Calculated properties

Within HSE06, near-interfacial H_i defect in an a-HfO₂/a-In₃GaZn₂O₈ stack (distance to interface 1 = 0.2 Å, in a-HfO₂, CN(O) = 1 at q = +1, CN(In) = 1 and CN(Zn) = 1 at q = -1) (remark: one site in one model; shallow levels aren't counted) is found to have a lowest-formation-energy charge state across the whole amorphous In₃GaZn₂O₈ band gap of 1 e.